DFT results

monoclinic HfO2 (P21/c), interstitial F, net spin 2 μB at charge +1 and 1 μB at charge 0, in a metastable form at charge +1 / DD-r2SCAN (remark: the same atoms are lower as another defect; the host itself traps this carrier about as well) / transition level above valence band (+1/0): 0.80 eV / transition level below conduction band (+1/0): 5.78 eV
the reaction HCN* → CH* + N* on Ru(0001) precovered with 5.9 N per nm², 1.02 nm² cell / harmonic transition-state theory on optB88-vdW//rev-vdW-DF2 (remark: the same calculation in rev-vdW-DF2 missed its lab check on clean surfaces' barriers; the barrier may be too high, as the path starts above the reactants' lowest state; any barrier to entering the layer is left out) / log10 of the reaction probability per collision from the gas (300 °C, if the layer doesn't block it): -5.4
interstitial O in amorphous In-Ga-Zn oxide (In:Ga:Zn = 2:1:1), mean over sites, Fermi level at the conduction band minimum, against ½O2 / r2SCAN meta-GGA (remark: a learned potential made the glass; not checked against measurements, and a related check on crystals missed) / formation energy (charge 0): 0.70 eV / formation energy (charge -2): -0.71 eV
clean NiAl(110), F atom (bonded to Si, and to Al of the surface; one of 2 alike) of intact adsorbed SiF4, 1.08 nm⁻² coverage / PBEsol ΔSCF on r2SCAN+rVV10 geometries (remark: its lab check passed, but had no case like this; partly dissociated, with a bond stretched by over 18%) / core-level F 1s binding energy (from the Fermi level, calibrated to one measured line): 685.09 eV
amorphous InGaZnO4 of low density (5.24 g/cm³), O atom (bonded to 1 Ga and 2 Zn; 2.86 Å from the defect) at interstitial H (charge +1; as a hydroxyl; nearest metals Ga at 2.3 Å, Zn at 2.6 Å, Zn at 2.8 Å, Ga at 3.3 Å and In at 3.5 Å) / r2SCAN meta-GGA (remark: not checked against measurements; a learned potential made the glass; without the cell's charged background, about 0.2 eV higher per unit of positive charge; with the core hole its sign may differ) / initial-state O 1s binding-energy shift (relative to its element's mean in the defect-free film): -0.44 eV / initial-state O 1s binding-energy shift (relative to the same atom without the defect): -0.03 eV
α-cristobalite SiO2(101) with 4.9 single silanols per nm², reaction O-MoOCl3* + H2O → O-MoCl3(OH)2* (addition across a double bond; following O-H* + MoOCl4 → O-MoOCl3* + HCl; the grafted Mo is bonded to one O of the surface), 1.63 nm² cell / transition-state theory on HSE06-D3(BJ)//r2SCAN+rVV10 (remark: not checked against measurements; a higher saddle may lie on the way) / log10 of the rate constant of crossing the barrier in s⁻¹ (from the adsorbed state, 300 °C): -3.1 / log10 of the rate constant of crossing the barrier in s⁻¹ (from the adsorbed state, 400 °C): -0.8
Cl-covered Ge(001)-2×1, neutral Sn atom on Ge's site, A = 1.28 nm² per surface cell / HSE06-D3(BJ)//r2SCAN+rVV10 (remark: r2SCAN+rVV10 missed its lab check) / segregation energy from the ninth atomic layer to the sixth atomic layer (negative if favourable): -0.01 eV
Ni-doped tetragonal (P42/nmc) HfO2 with Ni on 6.25% of cation sites and compensating vacancies on 3.12% of O sites, fully relaxed, single Hf30Ni2O62 SQS / r2SCAN+rVV10 (remark: the tetragonal cell is distorted, and is tetragonal only on average) / density: 10.236 g/cm³ / effective polar phonon frequency: 239 cm-1
pre-reactive complex in the gas-phase reaction of TaCl5 with (CH3)2NNH2 forming Ta(CH3N(CH3)NH)Cl4 and HCl, 2S+1 = 1 / r2SCAN-D4//ωB97X-D3(BJ) (remark: not checked against measurements) / enthalpy at 298 K relative to the separated reactants: -108.8 kJ/mol
silicon, H_i–Sb_Si center, total magnetic moment 0 μB for q = +2 and 1 μB for q = +1 / DD-r2SCAN + one-dimensional multiphonon theory with HSE06 coupling (remark: one charge is never the lowest (negative U); the pair isn't bound at some charges; from an extrapolated curve; other routes probably dominate; such values missed their lab check badly, and real capture can be far faster) / direct multiphonon capture cross-section at 300 K (electron capture at charge +2): 1.5e-20 cm²
decomposition of chemisorbed or physisorbed Al(C2H5)3Cl to surface-bound Al(C2H5)3 and Cl on Al/Rh-terminated RhAl(110) / r2SCAN+rVV10//rev-vdW-DF2 (remark: the same calculation in rev-vdW-DF2 missed its lab check; the barrier may be too low, as DFT didn't follow the whole path) / activation barrier from the adsorbed reactant: 0.39 eV
gas-phase ion-pair formation e⁻ + NMe2 → MeN=CH2⁺ + H⁻ + e⁻, parent molecule: dimethylaminyl radical / CCSD(T)//ωB97X-D3(BJ) (remark: not checked against measurements) / thermochemical threshold energy at 0 K: 9.77 eV
gaseous 1-dimethylamino-2-methyl-2-propanol (Hdmamp), C atom (bonded to 3 H and C; one of 2 alike), isolated molecule / r2SCAN on r2SCAN+rVV10 geometries / Bader charge of C (ground state): -0.04 e / Bader charge of C (with the core hole, counting its charge): -1.11 e
F_O defect in a-In-Ga-Zn-O with a cation ratio of In:Ga:Zn = 2:1:3, replacing O that had bonds to Ga (1.86 Å), Zn (1.99 and 2.07 Å) and In (2.24 Å), n-type limit (EF at CBM), ½F2 and ½O2 reservoirs / r2SCAN meta-GGA (remark: a learned potential made the glass; not checked against measurements; one site in one model) / formation energy (charge +1): -0.41 eV / formation energy (charge -1): 1.24 eV
CH3CC(O)CCHCHC* → CH2CC(O)CCHCHC* + H* on Ir(111) / optB88-vdW//rev-vdW-DF2 (remark: not checked against measurements) / reaction energy (each species adsorbed separately): -0.30 eV
free-standing (0001) film of 12 cation layers cut from layered hexagonal (P63/mmc) AlN, clean slab, indexed to a 3.3 × 3.3 × 4.1 Å bulk cell / r2SCAN+rVV10 (remark: this method missed its lab check) / change from the bulk in the spacing between cation layers 1 and 2 (counted from the surface, mean of both faces): -2.9 % / change from the bulk in the spacing between cation layers 2 and 3 (counted from the surface, mean of both faces): 0.5 % / change from the bulk in the spacing between cation layers 3 and 4 (counted from the surface, mean of both faces): -0.1 % / change from the bulk in the spacing between cation layers 4 and 5 (counted from the surface, mean of both faces): -0.1 % / change from the bulk in the spacing between cation layers 5 and 6 (counted from the surface, mean of both faces): -0.1 % / change from the bulk in the spacing between cation layers 6 and 7 (counted from the surface, mean of both faces): -0.1 %
aqueous conversion of [MoO3(H2SiO4)]²⁻ (tetrahedral, singlet, ligand bound by 1 O, protonated at O ×2) to [MoO3(H3SiO4)(OH)]²⁻ (trigonal bipyramidal, singlet, ligand bound by 1 O, protonated at O ×3), balanced by liquid water; ligand, in any protonation state: silicate / ωB97M-V/SMD//B3LYP-D4 with 12 explicit outer waters and a learned potential's vibrations (remark: not checked against measurements; unsure by about 10 kJ/mol) / standard Gibbs energy change at 25 °C: 22.0 kJ/mol
aluminum arsenide, point defect Zr_Al / HSE06 hybrid DFT (remark: a further charge may be stable; this method missed its lab check) / highest stable charge: 1 e / lowest stable charge: 0.00 e
hydroxylated wz-ZnO(0001) (5.6 μ-OH nm⁻²), surface O atom (bonded to 4 Zn; 1.7 Å below the surface's top heavy atom; one of 6 alike) / HSE06 ΔSCF on r2SCAN+rVV10 geometries (remark: the slab has an unscreened polarization field) / core-level O 1s binding energy (from the vacuum level, calibrated to one measured line): 533.18 eV
ditantalum nitride (P-31m), hydrogen interstitial migration / r2SCAN+rVV10 on rescaled r2SCAN geometries (remark: not checked against measurements; reaching this path from the most stable site may cost more) / migration barrier for diffusion in three dimensions (without zero-point energy): 0.86 eV / migration barrier for diffusion in three dimensions (with zero-point energy from r2SCAN): 0.96 eV
the gas-phase reaction Ti(NMe2)3(OPh) → Ti(NMe2)3 + OPh / a collision-limit estimate on ωB97M-V//PBE0-D3(BJ) (remark: not checked against measurements; unsure, as CCSD(T) disagrees) / log10 of an upper bound on the high-pressure rate constant in s⁻¹ (200 °C): -21.3 / log10 of an upper bound on the high-pressure rate constant in s⁻¹ (300 °C): -14.2 / log10 of an upper bound on the high-pressure rate constant in s⁻¹ (400 °C): -9.1
dissociation of adsorbed SiCl2SiCl3 to adsorbed SiCl3 and SiCl2 on Sc/Si-terminated ScSi(010) (c < a < b setting) / rev-vdW-DF2 (remark: not checked against measurements; a bond is so stretched that an adsorbate may be little more than its pieces; the program warned about an electronic state) / reaction energy (each species adsorbed separately): -1.05 eV
SiHI3 adsorbate on the Co/Si-terminated CoSi(100) facet / rev-vdW-DF2 (remark: this method missed its lab check on binding energies; an adsorbate has partly split; some starts fell apart, so it may be short-lived) / harmonic free energy of adsorption at 10 Pa (200 °C): -1.48 eV / harmonic free energy of adsorption at 10 Pa (300 °C): -1.21 eV / harmonic free energy of adsorption at 10 Pa (400 °C): -0.94 eV
gallium nitride, point defect Si_N, total magnetic moment 1 μB for q = 0 and 0 μB for q = -1 / HSE06 hybrid DFT (remark: such barriers missed their lab check, and real ones can be far lower) / classical capture barrier from the configuration-coordinate curves (electron capture at charge 0): 0.35 eV / Marcus capture barrier (electron capture at charge 0): 0.40 eV / Marcus capture barrier (hole capture at charge -1): 0.71 eV